At the HSE06 ΔSCF on r2SCAN+rVV10 geometries level, a surface O atom (bonded to H and Si, and to Hf of the adsorbate; level with the adsorbate-free surface's top heavy atom) beside the adsorbed product of the step O-Hf(NEt2)3* → O-Hf(NEt2)(NEtCHMe)* + HNEt2 (earlier: Hf(NEt2)4 binds at O-H and loses NEt2 as HNEt2) on α-cristobalite SiO2(101) surface with 4.9 single silanol groups per nm² (adsorbed at an areal density of 0.61/nm²) (remark: its lab check passed, but had no case like this; the product may have lower forms) shows an E_B(O 1s) (adsorbate-free surface E_vac = 0, calibrated to one experimental line) of 539.67 eV and a binding energy offset of the oxygen 1s photoemission peak from the substrate's own peak of 1.72 eV.